compound	symmetry	case	functional	remark	result
m-zirconia	-	substitutional Mn impurity at the Zr site, total magnetization (μB): 3 for q = 0, 4 for q = -1	HISS	the host also self-traps holes; such values missed their lab check	vertical emission energy if radiative (hole capture at charge -1) 0.71 eV; vertical photoionization energy (hole release from charge 0) 3.57 eV
4H-silicon carbide	P63mc	substitutional Mg impurity at the Si site next to a C-on-Si antisite defect, 4H polytype, charge -2, C1 symmetry, local vibrational mode: the highest of 4, mostly of atoms other than the defect's C, in a phonon gap	r²SCAN	its lab check passed, but had no case like this	harmonic wavenumber 708 cm-1; harmonic wavenumber (¹³C in place of ¹²C at the defect's C) 706 cm-1; harmonic wavenumber (¹³C in place of ¹²C at a C 1.66 Å from the defect's C) 697 cm-1
orthorhombic (Pca2_1) HfO2(001) ferroelectric capacitor with Pd(111) electrodes at zero bias	-	thickness 8 cation planes, fcc-Pd strained in plane to the ferroelectric, atomically sharp interfaces, monodomain, polarization with respect to the cubic fluorite phase	self-consistent HSE06 on r²SCAN+rVV10 geometries	the same calculation in HSE06 missed its lab check; the electrode is strained by up to 5.3%; an electrode reconstructed; a hybrid is unreliable in the metal	electron barrier (interface that the polarization points away from) 3.20 eV; electron barrier (interface that the polarization points toward) 3.96 eV; hole barrier (interface that the polarization points away from) 2.97 eV; hole barrier (interface that the polarization points toward) 2.21 eV
net deposition reaction PtF6 (g) + 3⁄2 CH3OH (g) -> Pt (s) + 3⁄2 CO (g) + 6 HF (g)	-	-	optB88-vdW//rev-vdW-DF2	this method missed its lab check, putting depositions too far uphill	electronic reaction energy -6.04 eV; reaction free energy with each gas at 1 bar (200 °C) -9.60 eV; reaction free energy with each gas at 1 bar (300 °C) -10.29 eV; reaction free energy with each gas at 1 bar (400 °C) -10.97 eV
gas-phase dissociative ionization e⁻ + CrCpF → CrCp + F⁺ + 2 e⁻	-	-	PBE0-D3(BJ)//ωB97X-D3(BJ)	not checked against measurements	thermochemical threshold energy at 0 K 23.00 eV
alpha-gallium nitride	-	substitutional Mn impurity at the Ga site next to a substitutional Al impurity at the Ga site, charge 0, spin 2, about Cs symmetry, nucleus: Ga with 4 N at 1.92 to 1.95 Å, 3.22 Å from the atom with the most spin, mean of 2 alike	HSE	-	quadrupole coupling eQVzz/h of ⁶⁹Ga 3.07 MHz; field-gradient asymmetry η 0.38; net spin on the atom (in its Voronoi cell) 0.012 electrons; net s spin on the atom (in its PAW sphere) 0.003 electrons; net p spin on the atom (in its PAW sphere) 0.005 electrons; net d spin on the atom (in its PAW sphere) 0.003 electrons
β-Si3N4(0001) with 6.0 OH and 6.0 NH per nm²	-	Si atom (bonded to 3 Cl and Si) of intact adsorbed Si2Cl6, coverage 0.67 per nm²	r²SCAN+rVV10	the surface is metastable, as it has a lower form; partly dissociated, with a bond stretched by over 18%; a bond of the surface opens	shortest bond length Si-Cl 2.03 Å; longest bond length Si-Cl 2.05 Å; bond length Si-Si 2.36 Å; height above the adsorbate-free surface's top heavy atom 3.0 Å
Si0.5Ge0.5(100) surface with OH on the dimer Si and H on the dimer Ge, in a zigzag pattern along each row	-	band of the bend of GeH bonded to three Si (2 modes per cell) at the reacting site before the step O-H* + HfCl4 → O-HfCl3* + HCl, slab model with a cell area of 1.2 nm²	r²SCAN+rVV10	one random arrangement of the alloy	harmonic wavenumber of the band's lowest mode 549 cm-1; harmonic wavenumber of the band's highest mode 573 cm-1
the reaction Mo(CH2CHCH2)Cp(CO)2* → Mo(CH2CCH2)Cp(CO)2* + H* on Mo(321) precovered with 10.8 H per nm²	-	1.67 nm² cell	RPBE//rev-vdW-DF2	the barrier may be too low, as DFT didn't follow the whole path; the clean surface was searched harder than the layer; the top lies below the separated reactants or products	energy of the transition state less that on the clean surface, both relative to the gas 2.71 eV
reaction Zr(cyclo[C(CH2)CHCHCHCH])(MeCp)* → Zr(MeCp)* + cyclo[C(CH2)CHCHCHCH]* on Si-terminated ZrSi2(021) (axes c < a < b)	-	-	optB88-vdW//rev-vdW-DF2	this method puts whole depositions too far uphill	reaction energy (each species adsorbed separately) -0.37 eV
amorphous In-Ga-Zn-O (In:Ga:Zn = 2:3:1)	-	Ga atom (bonded to 4 O; 3.47 Å from the defect) at an O vacancy (charge 0; the missing O was bonded to 3 In; nearest metals In at 1.8 Å, In at 2.0 Å, In at 2.5 Å, Zn at 3.4 Å and Ga at 3.5 Å)	LAK on r²SCAN geometries	such values missed their lab check; a learned potential made the glass; the sign means little, as η is near 1	quadrupole coupling C_Q of ⁷¹Ga -18.3 MHz
Langmuir–Hinshelwood step cyclo[CCH(O)CH2CH2CHCHCH2CH2](a) + O(a) → cyclo[CCH(O)CH2CH2CCHCH2CH2](a) + OH(a) over Ir(100)	-	-	harmonic transition-state theory on rev-vdW-DF2	this method missed its lab check on barriers	log10 of the forward rate constant in s⁻¹ (200 °C, per site at unit coverages) 0.6; log10 of the forward rate constant in s⁻¹ (300 °C, per site at unit coverages) 2.9; log10 of the forward rate constant in s⁻¹ (400 °C, per site at unit coverages) 4.5; log10 of the backward rate constant in s⁻¹ (300 °C, per site at unit coverages) -2.2
aqueous cleavage of the Si-As bond of SiF3-AsH2 (a cluster model of arsenic-doped silicon) by water	-	3 additional explicit water molecules, pure water, associative mechanism	ωB97M-V/C-PCM//B3LYP-D4	this method missed its lab check	Gibbs energy barrier at 25 °C (largest rise from the reactants or any minimum reached first) 57.8 kJ/mol; log10 of the Eyring rate per bond in s⁻¹ (25 °C, in pure water) 2.7
HfSiO4	I41/amd	interstitial Ni	DD-RSH-CAM	-	distance from the Ni atom to its nearest neighbour, O (charge +3) 1.79 Å; distance from the Ni atom to its nearest neighbour, O (charge +2) 1.91 Å; distance from the Ni atom to its nearest neighbour, O (charge +1) 1.91 Å; distance from the Ni atom to its nearest neighbour, O (charge -1) 1.97 Å; distance from the Ni atom to its nearest neighbour, O (charge -2) 1.95 Å; distance from the Ni atom to its nearest neighbour, O (charge -4) 2.07 Å
Lu–Pb pair (neutral atoms, isolated)	-	lowest-energy electronic solution found, head-on encounter, energy as ECM	scalar-relativistic Hartree-Fock	not checked against measurements; lacks spin-orbit coupling, which matters here	distance of closest approach (at 1 eV) 2.343 Å; distance of closest approach (at 3 eV) 2.198 Å; distance of closest approach (at 10 eV) 1.910 Å; distance of closest approach (at 30 eV) 1.609 Å; distance of closest approach (at 100 eV) 1.291 Å
Sn replacing Ga, with added F, close to the interface of the a-SiO2/a-InGaZnO4 heterostructure, model no. 2	-	6.3 Å deep in a-InGaZnO4, measured from interface 1	r²SCAN	one site in one model; includes a wider rearrangement of the stack; not checked against measurements	binding energy (positive if bound) relative to interstitial F 7.0 Å into the amorphous InGaZnO4 (Fermi level at the VBM of amorphous InGaZnO4) 0.54 eV
cubic dysprosium oxide	-	substitutional K impurity at the Dy site, substitutional site 8a, coordination number 6 with O ligands, mean bond length at the site 2.28 Å	HSE	a further charge may be stable	highest stable charge 0.00 e; lowest stable charge -2 e
Mn at the Σ19 (331) symmetric tilt grain boundary about [1-10] in fcc Cu	-	0.9 solute atoms/nm²	r²SCAN	this method missed its lab check	segregation energy from its most stable site in bulk Cu (negative if bound) (most stable site) -0.22 eV
a bilayer of GaSe-type GaInTe2 (Te-Ga-In-Te from the bottom) on GaSe-type GaInTe2 (Te-In-Ga-Te from the bottom) midway between AbbA BccB and AbbA CaaC stacking	-	sites lettered from the bottom, anions in capitals	LDA	not checked against measurements	energy relative to AbbA BccB stacking 27.44 meV per unit cell; interlayer spacing between the facing atomic planes 3.371 Å
amorphous InGaO_x (In/Ga = 3/1)	-	In atom (with a share of the trapped electrons; neighbours O at 2.15, 2.15, 2.20, 2.28 and 2.33 Å; nearest metal In at 2.96 Å; 3.13 Å from the defect) at interstitial H (charge -1; as a hydroxyl; nearest metals Ga at 2.4 Å, In at 2.6 Å, In at 2.7 Å, In at 2.8 Å and In at 2.9 Å)	r²SCAN	such values missed their lab check, which had only other elements; a learned potential made the glass; metals trap two of the electrons, and in HSE06 such forms are almost never as stable as charge +1; includes a lasting rearrangement of the glass	quadrupole coupling C_Q of ¹¹⁵In -113 MHz; field-gradient asymmetry η 0.16
initially bare α-Al2O3(1-102), after replacing 1.6 O per nm² by S	-	in-plane supercell area: 1.22 nm2	HSE06//r²SCAN+rVV10	-	highest occupied level of the slab's upper half (relative to vacuum) -6.67 eV; lowest unoccupied level of the slab's upper half (relative to vacuum) -1.98 eV
amorphous In-Ga-Zn-O (In:Ga:Zn = 3:1:1)	-	In atom (bonded to 5 O; 2.82 Å from the defect) at an O vacancy (charge +2; the missing O was bonded to 1 In and 2 Ga; nearest metals Ga at 2.1 Å, Ga at 2.2 Å, In at 2.8 Å, In at 3.4 Å and In at 3.5 Å)	HSE06 on r²SCAN geometries	such values missed their lab check, which had only other elements; a learned potential made the glass	quadrupole coupling C_Q of ¹¹⁵In 304 MHz
S segregant at the Ta-terminated Mo(110)/WC-type TaN(0001) coincidence interface	-	most stable interstitial site, 1.05 nm² per solute atom, 15:14 coincidence of surface unit cells, 0.4° in-plane rotation, strain in TaN of 1.4% and -0.7%	r²SCAN	not checked against measurements; an idealized interface, with no sites tried inside the TaN	segregation energy from a substitutional site in bulk Mo (negative if bound) -0.52 eV
Al on Zr's site near the interface of amorphous ZrO2 on amorphous Al2O3	-	2.7 Å into the amorphous ZrO2 from interface 1, at a site bonded to 8 O	HSE	one site in one model; shallow levels aren't counted; includes a wider rearrangement of the stack	stable charge with the Fermi level at the VBM of amorphous ZrO2 1 e; stable charge with the Fermi level at the CBM of amorphous ZrO2 -1 e
atomic Al adsorbed on Al-terminated NiAl(100)	-	-	rev-vdW-DF2	-	net Bader charge on the adsorbate -0.06 e; work function change on adsorption (one adsorbate per 1.0 nm²) 0.05 eV; highest harmonic wavenumber of the adsorbate 237 cm-1
ZrSiO4	I41/amd	P on Si's site next to Y on Zr's site, charge +1, spin 1/2, about Cs symmetry, nucleus: O with 1 Si at 1.60 Å and 2 Zr at 2.15 to 2.30 Å, 2.67 Å from the atom with the most spin, mean of 2 alike	DD-PBE0 on HSE06 geometries	the sign means little, as η is near 1	quadrupole coupling eQVzz/h of ¹⁷O -2.40 MHz
α-cristobalite SiO2(101) with 4.9 single silanols per nm²	-	band of the bend of OH bonded to Si (mixed with the Si-O stretch of OH bonded to Si; motion of the slab's own bonds; the lower in wavenumber of 2 such; one mode per cell) at the reacting site before the step O-SiMe3* + MoO2Cl2 → O-MoO2Cl* + SiMe3Cl (earlier: SiMe3(NMe2) binds at O-H and loses NMe2 as HNMe2), 1.6 nm² cell	rev-vdW-DF2	not checked against measurements	infrared intensity (per cell, field normal to the surface) 0.5 km/mol
Al2SbAs	P-4m2	substitutional Mg impurity at the Al site, chemically ordered alloy, growth conditions giving the lowest formation energy, Δμ(Mg) = -0.82 eV, Δμ(Al) = -0.48 eV with respect to elemental Mg and Al	r²SCAN+rVV10 with HSE06 band edges	not checked against measurements	formation energy with Fermi level at valence band top (charge -1) 1.24 eV; formation energy with Fermi level in mid gap 0.57 eV
gold	Fm-3m	manganese on a gold site at a coherent twin boundary (CTB) on (111)	r²SCAN	not checked against measurements	segregation energy (on the site nearest the fault plane, negative if bound) 0.014 eV; segregation energy (on the lowest site near the fault, negative if bound) -0.001 eV
Ge(110), with one H on each top Ge atom	-	etch step (*Ge)(*GeH)2Ge• + Cl2(g) → (*Ge)(*GeH)2GeCl + Cl(g) (the dangling bond taking Cl from Cl2), 1.36 nm² cell	HSE06-D3(BJ)//r²SCAN+rVV10	not checked against measurements; other bonds change too; without the halogen atom's spin-orbit coupling	reaction energy (from the separated reactants to the separated products) -1.24 eV; reaction energy (from the separated reactants to the adsorbed products, before desorption) -2.72 eV
amorphous GaZnO_x (Ga/Zn = 1/2)	-	O atom (bonded to 5 Zn; to 4 Zn without the defect; 3.59 Å from the defect) at an O vacancy holding two H (charge +2; as one H on metal and a hydroxyl; the missing O was bonded to 1 Ga and 3 Zn; nearest metals Ga at 1.7 Å, Zn at 2.1 Å, Zn at 2.3 Å, Zn at 2.9 Å and Ga at 3.4 Å)	r²SCAN	not checked against measurements; a learned potential made the glass; without the cell's charged background, about 0.2 eV higher per unit of positive charge; with the core hole its sign may differ	initial-state O 1s binding-energy shift (relative to its element's mean in the defect-free film) 1.02 eV; initial-state O 1s binding-energy shift (relative to the same atom without the defect) 0.78 eV
Zr(C2H4)Br3* on Al-terminated D0₂₃ (tI16) ZrAl3(110)	-	-	r²SCAN+rVV10//rev-vdW-DF2	the same calculation in rev-vdW-DF2 missed its lab check	formation energy (against Zr(s), HBr(g), CH4(g) and H2(g)) -5.29 eV